Calculated properties

* gaseous Ga(iPr)2, name: diisopropylgallium: binary-encounter-Bethe (BEB) theory on Hartree-Fock orbitals with an ωB97M-V threshold (remark: not checked against measurements) electron-impact TICS at 8 eV 0.299 Å², electron-impact TICS at 10 eV 0.832 Å², electron-impact TICS at 12 eV 1.47 Å², electron-impact TICS at 15 eV 3.17 Å², electron-impact TICS at 20 eV 7.51 Å², electron-impact TICS at 30 eV 13.8 Å²
* gaseous Mo(NtBu)2Cl, name: bis(tert-butylimido)chloromolybdenum: binary-encounter-Bethe (BEB) theory on Hartree-Fock orbitals with an ωB97M-V threshold (remark: not checked against measurements; Hartree-Fock's electronic state may differ from DFT's) electron-impact TICS at 8 eV 0.0311 Å², electron-impact TICS at 10 eV 0.441 Å², electron-impact TICS at 12 eV 1.09 Å², electron-impact TICS at 15 eV 3.60 Å², electron-impact TICS at 20 eV 10.4 Å², electron-impact TICS at 30 eV 20.6 Å²
* gaseous Si2H5(NiPr2), name: (diisopropylamino)disilane: binary-encounter-Bethe (BEB) theory on Hartree-Fock orbitals with an ωB97M-V threshold (remark: not checked against measurements) electron-impact TICS at 8 eV 0.0399 Å², electron-impact TICS at 10 eV 0.477 Å², electron-impact TICS at 12 eV 0.958 Å², electron-impact TICS at 15 eV 3.17 Å², electron-impact TICS at 20 eV 8.97 Å², electron-impact TICS at 30 eV 17.7 Å²
* gaseous HfH(NMe2)2, name: bis(dimethylamido)hydridohafnium: binary-encounter-Bethe (BEB) theory on Hartree-Fock orbitals with an ωB97M-V threshold (remark: not checked against measurements; Hartree-Fock's electronic state may differ from DFT's) electron-impact TICS at 8 eV 0.599 Å², electron-impact TICS at 10 eV 1.23 Å², electron-impact TICS at 12 eV 2.36 Å², electron-impact TICS at 15 eV 4.41 Å², electron-impact TICS at 20 eV 8.71 Å², electron-impact TICS at 30 eV 14.9 Å²
* gaseous FeCl, name: iron monochloride: binary-encounter-Bethe (BEB) theory on Hartree-Fock orbitals with an ωB97M-V threshold (remark: not checked against measurements; Hartree-Fock's electronic state may differ from DFT's; a ground state's spin is unsure) electron-impact TICS at 8 eV 0.00710 Å², electron-impact TICS at 10 eV 0.365 Å², electron-impact TICS at 12 eV 0.748 Å², electron-impact TICS at 15 eV 1.91 Å², electron-impact TICS at 20 eV 3.55 Å², electron-impact TICS at 30 eV 5.50 Å²
* gaseous AlH(NHMe), name: hydrido(methylamido)aluminium: binary-encounter-Bethe (BEB) theory on Hartree-Fock orbitals with an ωB97M-V threshold (remark: not checked against measurements) electron-impact TICS at 8 eV 0.120 Å², electron-impact TICS at 10 eV 0.580 Å², electron-impact TICS at 12 eV 1.20 Å², electron-impact TICS at 15 eV 2.31 Å², electron-impact TICS at 20 eV 4.34 Å², electron-impact TICS at 30 eV 6.98 Å²
* gaseous Ir(acac)(C2H4), name: (acetylacetonato)(ethylene)iridium: binary-encounter-Bethe (BEB) theory on Hartree-Fock orbitals with an ωB97M-V threshold (remark: not checked against measurements; Hartree-Fock's electronic state may differ from DFT's) electron-impact TICS at 8 eV 0.248 Å², electron-impact TICS at 10 eV 0.969 Å², electron-impact TICS at 12 eV 2.39 Å², electron-impact TICS at 15 eV 4.77 Å², electron-impact TICS at 20 eV 9.87 Å², electron-impact TICS at 30 eV 17.7 Å²
* gaseous Hf(NMe2)2(NEtMe), name: bis(dimethylamido)(ethylmethylamido)hafnium: binary-encounter-Bethe (BEB) theory on Hartree-Fock orbitals with an ωB97M-V threshold (remark: not checked against measurements; Hartree-Fock's electronic state may differ from DFT's) electron-impact TICS at 8 eV 1.01 Å², electron-impact TICS at 10 eV 1.90 Å², electron-impact TICS at 12 eV 3.19 Å², electron-impact TICS at 15 eV 5.76 Å², electron-impact TICS at 20 eV 11.9 Å², electron-impact TICS at 30 eV 21.2 Å²
* gaseous Ni(CO)(N2), name: carbonyl(dinitrogen)nickel: binary-encounter-Bethe (BEB) theory on Hartree-Fock orbitals with an ωB97M-V threshold (remark: not checked against measurements; its ionization threshold is unsure; Hartree-Fock's electronic state may differ from DFT's) electron-impact TICS at 8 eV 0.0569 Å², electron-impact TICS at 10 eV 0.231 Å², electron-impact TICS at 12 eV 0.542 Å², electron-impact TICS at 15 eV 1.08 Å², electron-impact TICS at 20 eV 2.16 Å², electron-impact TICS at 30 eV 4.63 Å²
* gaseous Hf(NMe2)3(OiPr), name: tris(dimethylamido)(isopropoxo)hafnium: binary-encounter-Bethe (BEB) theory on Hartree-Fock orbitals with an ωB97M-V threshold (remark: not checked against measurements; Hartree-Fock's electronic state may differ from DFT's) electron-impact TICS at 8 eV 0.0627 Å², electron-impact TICS at 10 eV 0.727 Å², electron-impact TICS at 12 eV 1.79 Å², electron-impact TICS at 15 eV 4.58 Å², electron-impact TICS at 20 eV 12.1 Å², electron-impact TICS at 30 eV 23.8 Å²
* gaseous AlH2(OH2), name: aquadihydridoaluminium: binary-encounter-Bethe (BEB) theory on Hartree-Fock orbitals with an ωB97M-V threshold (remark: not checked against measurements) electron-impact TICS at 8 eV 0.490 Å², electron-impact TICS at 10 eV 1.10 Å², electron-impact TICS at 12 eV 1.75 Å², electron-impact TICS at 15 eV 2.86 Å², electron-impact TICS at 20 eV 4.34 Å², electron-impact TICS at 30 eV 6.11 Å²
* gaseous Zr(OH)3, name: trihydroxozirconium: binary-encounter-Bethe (BEB) theory on Hartree-Fock orbitals with an ωB97M-V threshold (remark: not checked against measurements; Hartree-Fock's electronic state may differ from DFT's) electron-impact TICS at 8 eV 0.307 Å², electron-impact TICS at 10 eV 0.688 Å², electron-impact TICS at 12 eV 0.992 Å², electron-impact TICS at 15 eV 1.83 Å², electron-impact TICS at 20 eV 3.69 Å², electron-impact TICS at 30 eV 6.47 Å²